Calculations on cubic BiSe (bismuth monoselenide) (Fm-3m, no. 225) with PBE+D3(BJ) (remark: doubtful) yield an average electron speed at the Fermi level of 9.882 10⁵ m/s.